{"compound": "Al₂Ni₃", "space_group": "P4/mmm", "method": "r²SCAN", "imaginary part of the dielectric constant due to interband transitions at 3 eV": 8.9, "imaginary part of the dielectric constant due to interband transitions at 5 eV": 11}
{"compound": "Hg₃La", "space_group": "P6₃/mmc", "method": "r²SCAN", "imaginary part of the dielectric constant due to interband transitions at 0.5 eV": 90, "imaginary part of the dielectric constant due to interband transitions at 0.75 eV": 55, "imaginary part of the dielectric constant due to interband transitions at 1 eV": 36, "imaginary part of the dielectric constant due to interband transitions at 1.25 eV": 28, "imaginary part of the dielectric constant due to interband transitions at 1.5 eV": 17, "imaginary part of the dielectric constant due to interband transitions at 2 eV": 11}
{"compound": "Al₄Cu₃NiY₂", "space_group": "P4̄m2", "method": "r²SCAN", "imaginary part of the dielectric constant due to interband transitions at 3 eV": 8.7, "imaginary part of the dielectric constant due to interband transitions at 5 eV": 7.9}
{"compound": "Au₄Sc₂YSi₄", "space_group": "Immm", "method": "r²SCAN", "imaginary part of the dielectric constant due to interband transitions at 3 eV": 18, "imaginary part of the dielectric constant due to interband transitions at 5 eV": 8.8}
{"compound": "Sr5Zn2Sn5", "space_group": "C2/m", "method": "r²SCAN", "imaginary part of the dielectric constant due to interband transitions at 3 eV": 8.4, "imaginary part of the dielectric constant due to interband transitions at 5 eV": 5.1}
{"compound": "ZrRhPdGa", "space_group": "F-43m", "method": "r²SCAN", "imaginary part of the dielectric constant due to interband transitions at 3 eV": 20, "imaginary part of the dielectric constant due to interband transitions at 5 eV": 13}
{"compound": "Ir₆RuMg", "space_group": "P4/mmm", "method": "r²SCAN", "imaginary part of the dielectric constant due to interband transitions at 3 eV": 17, "imaginary part of the dielectric constant due to interband transitions at 5 eV": 6.9}
{"compound": "YGe₂", "space_group": "Cmmm", "method": "r²SCAN", "imaginary part of the dielectric constant due to interband transitions at 0.5 eV": 66, "imaginary part of the dielectric constant due to interband transitions at 0.75 eV": 54, "imaginary part of the dielectric constant due to interband transitions at 1 eV": 43, "imaginary part of the dielectric constant due to interband transitions at 1.25 eV": 36, "imaginary part of the dielectric constant due to interband transitions at 1.5 eV": 33, "imaginary part of the dielectric constant due to interband transitions at 2 eV": 21}
{"compound": "Rh₅Mg₂ScP₂", "space_group": "P4/mbm", "method": "r²SCAN", "imaginary part of the dielectric constant due to interband transitions at 3 eV": 13, "imaginary part of the dielectric constant due to interband transitions at 5 eV": 8.2}
{"compound": "Bi₂Au₃Pd₂", "space_group": "P1̄", "method": "r²SCAN", "imaginary part of the dielectric constant due to interband transitions at 0.5 eV": 68, "imaginary part of the dielectric constant due to interband transitions at 0.75 eV": 51, "imaginary part of the dielectric constant due to interband transitions at 1 eV": 42, "imaginary part of the dielectric constant due to interband transitions at 1.25 eV": 31, "imaginary part of the dielectric constant due to interband transitions at 1.5 eV": 27, "imaginary part of the dielectric constant due to interband transitions at 2 eV": 23}
{"compound": "PdRhY₂", "space_group": "P4/mmm", "method": "r²SCAN", "imaginary part of the dielectric constant due to interband transitions at 3 eV": 7.9, "imaginary part of the dielectric constant due to interband transitions at 5 eV": 9.1}
{"compound": "Zn₂Sr₂Si₃", "space_group": "Cmcm", "method": "r²SCAN", "imaginary part of the dielectric constant due to interband transitions at 0.5 eV": 29, "imaginary part of the dielectric constant due to interband transitions at 0.75 eV": 20, "imaginary part of the dielectric constant due to interband transitions at 1 eV": 14, "imaginary part of the dielectric constant due to interband transitions at 1.25 eV": 13, "imaginary part of the dielectric constant due to interband transitions at 1.5 eV": 15, "imaginary part of the dielectric constant due to interband transitions at 2 eV": 16}
{"compound": "Ga₃ZrY", "space_group": "Cmcm", "method": "r²SCAN", "imaginary part of the dielectric constant due to interband transitions at 3 eV": 12, "imaginary part of the dielectric constant due to interband transitions at 5 eV": 10}
{"compound": "ZrHf₅N₅", "space_group": "C2/m", "method": "r²SCAN", "imaginary part of the dielectric constant due to interband transitions at 0.5 eV": 84, "imaginary part of the dielectric constant due to interband transitions at 0.75 eV": 61, "imaginary part of the dielectric constant due to interband transitions at 1 eV": 40, "imaginary part of the dielectric constant due to interband transitions at 1.25 eV": 30, "imaginary part of the dielectric constant due to interband transitions at 1.5 eV": 26, "imaginary part of the dielectric constant due to interband transitions at 2 eV": 17}
{"compound": "BiTi₂S", "space_group": "R3m", "method": "r²SCAN", "imaginary part of the dielectric constant due to interband transitions at 0.5 eV": 37, "imaginary part of the dielectric constant due to interband transitions at 0.75 eV": 34, "imaginary part of the dielectric constant due to interband transitions at 1 eV": 39, "imaginary part of the dielectric constant due to interband transitions at 1.25 eV": 33, "imaginary part of the dielectric constant due to interband transitions at 1.5 eV": 28, "imaginary part of the dielectric constant due to interband transitions at 2 eV": 21}
{"compound": "Cu₂GeTe₂Se", "space_group": "Imm2", "method": "r²SCAN+rVV10", "imaginary part of the dielectric constant due to interband transitions at 0.5 eV": 20, "imaginary part of the dielectric constant due to interband transitions at 0.75 eV": 13, "imaginary part of the dielectric constant due to interband transitions at 1 eV": 12, "imaginary part of the dielectric constant due to interband transitions at 1.25 eV": 12, "imaginary part of the dielectric constant due to interband transitions at 1.5 eV": 8.8, "imaginary part of the dielectric constant due to interband transitions at 2 eV": 5.2}
{"compound": "Hf4PdC2", "space_group": "Cmcm", "method": "r²SCAN", "imaginary part of the dielectric constant due to interband transitions at 3 eV": 8.8, "imaginary part of the dielectric constant due to interband transitions at 5 eV": 8.5}
{"compound": "Y₃GeTe₂", "space_group": "Immm", "method": "r²SCAN+rVV10", "imaginary part of the dielectric constant due to interband transitions at 0.5 eV": 2.2, "imaginary part of the dielectric constant due to interband transitions at 0.75 eV": 0.67, "imaginary part of the dielectric constant due to interband transitions at 1 eV": 0.44, "imaginary part of the dielectric constant due to interband transitions at 1.25 eV": 2.2, "imaginary part of the dielectric constant due to interband transitions at 1.5 eV": 4.8, "imaginary part of the dielectric constant due to interband transitions at 2 eV": 9.0}
{"compound": "Rh5Zn", "space_group": "P4/mmm", "method": "r²SCAN", "imaginary part of the dielectric constant due to interband transitions at 0.5 eV": 196, "imaginary part of the dielectric constant due to interband transitions at 0.75 eV": 103, "imaginary part of the dielectric constant due to interband transitions at 1 eV": 70, "imaginary part of the dielectric constant due to interband transitions at 1.25 eV": 52, "imaginary part of the dielectric constant due to interband transitions at 1.5 eV": 47, "imaginary part of the dielectric constant due to interband transitions at 2 eV": 29}
{"compound": "TiInCuTe₃", "space_group": "P2₁/m", "method": "r²SCAN+rVV10", "imaginary part of the dielectric constant due to interband transitions at 0.5 eV": 13, "imaginary part of the dielectric constant due to interband transitions at 0.75 eV": 16, "imaginary part of the dielectric constant due to interband transitions at 1 eV": 12, "imaginary part of the dielectric constant due to interband transitions at 1.25 eV": 14, "imaginary part of the dielectric constant due to interband transitions at 1.5 eV": 18, "imaginary part of the dielectric constant due to interband transitions at 2 eV": 20}
{"compound": "ZnAg₂Sc₃", "space_group": "P3̄m1", "method": "r²SCAN", "imaginary part of the dielectric constant due to interband transitions at 0.5 eV": 41, "imaginary part of the dielectric constant due to interband transitions at 0.75 eV": 14, "imaginary part of the dielectric constant due to interband transitions at 1 eV": 8.8, "imaginary part of the dielectric constant due to interband transitions at 1.25 eV": 11, "imaginary part of the dielectric constant due to interband transitions at 1.5 eV": 11, "imaginary part of the dielectric constant due to interband transitions at 2 eV": 8.6}
{"compound": "IrRhNb₁₄", "space_group": "Cmmm", "method": "r²SCAN", "imaginary part of the dielectric constant due to interband transitions at 3 eV": 17, "imaginary part of the dielectric constant due to interband transitions at 5 eV": 17}
{"compound": "GaPd₂", "space_group": "Pnma", "method": "r²SCAN", "imaginary part of the dielectric constant due to interband transitions at 0.5 eV": 63, "imaginary part of the dielectric constant due to interband transitions at 0.75 eV": 37, "imaginary part of the dielectric constant due to interband transitions at 1 eV": 28, "imaginary part of the dielectric constant due to interband transitions at 1.25 eV": 33, "imaginary part of the dielectric constant due to interband transitions at 1.5 eV": 30, "imaginary part of the dielectric constant due to interband transitions at 2 eV": 18}
{"compound": "La2In2Ga", "space_group": "C2/m", "method": "r²SCAN", "imaginary part of the dielectric constant due to interband transitions at 0.5 eV": 46, "imaginary part of the dielectric constant due to interband transitions at 0.75 eV": 37, "imaginary part of the dielectric constant due to interband transitions at 1 eV": 28, "imaginary part of the dielectric constant due to interband transitions at 1.25 eV": 24, "imaginary part of the dielectric constant due to interband transitions at 1.5 eV": 20, "imaginary part of the dielectric constant due to interband transitions at 2 eV": 17}